{"formula": "K2ReOCl5", "sg": "Pnma", "case": "(100) surface, ending in half a plane of O2Cl2 over Re, 2 Cl, 2 K, Cl, 2 Cl, Cl, 2 K, 2 Cl, Re and O2Cl2, from the bulk band edges", "xc": "r²SCAN+rVV10", "ionization potential (IP) [eV]": 5.64}
{"formula": "Al3LaCaO7", "sg": "Cmm2", "case": "(100) face, outermost layer a half-occupied layer of O, subsurface AlO, from the bulk band edges", "xc": "HSE06", "ionization potential (IP) [eV]": 7.32}
{"formula": "Tm2BaS4", "sg": "Pnma", "case": "(101) face, outermost layer S, subsurface Tm, from the bulk band edges", "xc": "r²SCAN+rVV10", "remark": "4f levels left out", "ionization potential (IP) [eV]": 6.07}
{"formula": "PbBiO5As", "sg": "C2/m", "case": "(11-1) face, outermost layer Pb, subsurface O, from the bulk band edges", "xc": "r2SCAN", "ionization potential (IP) [eV]": 5.16}
{"formula": "CoLiF4", "sg": "P21/c", "case": "(11-1) face, outermost layer F, subsurface LiCoF2, from the bulk band edges", "xc": "r²SCAN+U", "ionization potential (IP) [eV]": 9.76}
{"formula": "Ba2Cd2Sb3", "sg": "C2/m", "case": "(111) surface, ending in Ba over Cd, from the bulk band edges", "xc": "r²SCAN+rVV10", "ionization potential (IP) [eV]": 3.05}
{"formula": "Zn4P6N12Te", "sg": "I-43m", "case": "(211) face, outermost layer a half-occupied layer of N, subsurface 2 P, from the bulk band edges", "xc": "HSE06", "ionization potential (IP) [eV]": 7.44}
{"formula": "Cs2CoO3", "sg": "Cmce", "case": "(010) surface, ending in Cs over O, from the bulk band edges", "xc": "HSE06", "ionization potential (IP) [eV]": 4.17}
{"formula": "Bi2O2Se (bismuth oxyselenide)", "sg": "C2/c", "case": "(100) face, outermost layer Bi, subsurface O, from the bulk band edges", "expt.": "Bi2O2Se (I4/mmm): ionisation energy 5.1 eV (n-type, valence band level)", "xc": "HSE06", "ionization potential (IP) [eV]": 4.67}
{"formula": "Se2O5", "sg": "P21/c", "case": "(10-1) surface, ending in half a plane of O over O, O, SeO, half a plane of O and Se, from the bulk band edges", "xc": "r²SCAN+rVV10", "ionization potential (IP) [eV]": 8.82}
{"formula": "BaS2O7 (barium pyrosulfate)", "sg": "P-1", "case": "(101) face, outermost layer O, subsurface O, from the bulk band edges", "xc": "r2SCAN", "ionization potential (IP) [eV]": 8.12}
{"formula": "FeSi-type ruthenium monosilicide", "sg": "P213", "case": "(110) face, outermost layer Si, subsurface RuSi, from the bulk band edges", "xc": "HSE06", "ionization potential (IP) [eV]": 5.23}
{"formula": "MoLu2O6", "sg": "I-42m", "case": "(101) face, outermost layer LuO, subsurface O, from the bulk band edges", "xc": "HSE06", "ionization potential (IP) [eV]": 7.91}
{"formula": "langasite-type Zn3La3Ge2SbO14", "case": "(01-11) face, outermost layer O, subsurface Zn, from the bulk band edges", "xc": "HSE06", "ionization potential (IP) [eV]": 7.89}
{"formula": "SrTeO3·H2O", "sg": "P21/c", "case": "(010) surface, ending in O over Te, from the bulk band edges", "xc": "HSE06", "ionization potential (IP) [eV]": 7.24}
{"formula": "Na2H4Te2O7", "sg": "P-1", "case": "(001) surface, ending in NaO over O, from the bulk band edges", "xc": "HSE06", "ionization potential (IP) [eV]": 6.50}
{"formula": "ZnKAs", "sg": "P63/mmc", "case": "(0001) face, outermost layer a half-occupied layer of K, subsurface ZnAs, from the bulk band edges", "xc": "HSE06", "remark": "The ionisation energy lies outside the usual range, so it may be wrong", "ionization potential (IP) [eV]": 1.24}
{"formula": "Y4C3", "sg": "I-43d", "case": "(110) face, outermost layer a half-occupied layer of C, subsurface C and Y, from the bulk band edges", "xc": "HSE06", "ionization potential (IP) [eV]": 3.52}
{"formula": "CuBSeS", "sg": "Cc", "case": "(010) surface, ending in Se over Cu, from the bulk band edges", "xc": "r2SCAN", "ionization potential (IP) [eV]": 5.02}
{"formula": "delafossite CuSmO2", "case": "(01-12) face, outermost layer O, subsurface SmCu, from the bulk band edges", "xc": "r2SCAN", "remark": "4f levels left out", "ionization potential (IP) [eV]": 4.74}
{"formula": "Rb4Mg3H10", "sg": "Cmce", "case": "(110) surface, ending in H over Mg, from the bulk band edges", "xc": "HSE06", "ionization potential (IP) [eV]": 4.92}
{"formula": "olivine-type GaYCaO4", "case": "(301) face, outermost layer O, subsurface O and Ga, from the bulk band edges", "xc": "r2SCAN", "ionization potential (IP) [eV]": 6.64}
{"formula": "AlCu2BSe4", "sg": "I-4", "case": "(101) face, outermost layer Cu, subsurface Se, from the bulk band edges", "xc": "r2SCAN", "ionization potential (IP) [eV]": 5.07}
{"formula": "MgNb2O6 (magnesium niobate)", "sg": "Pbcn", "case": "(110) face, outermost layer O, subsurface O and MgNb, from the bulk band edges", "xc": "r2SCAN", "ionization potential (IP) [eV]": 7.46}
{"formula": "hexagonal WSi2", "sg": "P6222", "case": "(0001) surface, ending in WSi2 over WSi2, from the bulk band edges", "xc": "r2SCAN", "ionization potential (IP) [eV]": 3.87}
{"formula": "Ga2ZnGeN4", "sg": "I-42m", "case": "(110) face, outermost layer N, subsurface 2 Ga, from the bulk band edges", "xc": "HSE06", "ionization potential (IP) [eV]": 6.65}
{"formula": "Ga2In6PtO8", "sg": "Fm-3m", "case": "(111) face, outermost layer 3 O, subsurface In3Ga, from the bulk band edges", "xc": "r2SCAN", "ionization potential (IP) [eV]": 5.49}
{"formula": "MgCd4Te5", "sg": "I-4m2", "case": "(001) surface, ending in half a plane of Cd over Te, Cd, Te, Cd, Te and Cd, from the bulk band edges", "xc": "r²SCAN+rVV10", "ionization potential (IP) [eV]": 5.41}
{"formula": "Bi2PdSe4O12", "sg": "P21/c", "case": "(100) face, outermost layer O, subsurface BiO, from the bulk band edges", "xc": "HSE06", "ionization potential (IP) [eV]": 7.61}
{"formula": "Ca2CuF8", "sg": "C2/m", "case": "(20-1) surface, ending in F over F and Ca, from the bulk band edges", "xc": "HSE06", "remark": "The electron affinity lies outside the usual range, so it may be wrong", "ionization potential (IP) [eV]": 10.40}
{"formula": "cubic barium chloride", "sg": "Fm-3m", "case": "(111) face, outermost layer Cl, subsurface Ba, from the bulk band edges", "xc": "HSE06", "ionization potential (IP) [eV]": 8.13}
{"formula": "PdRb2C2", "sg": "P-3m1", "case": "(11-20) face, outermost layer PdRb2C2, subsurface PdRb2C2, from the bulk band edges", "xc": "r2SCAN", "ionization potential (IP) [eV]": 2.91}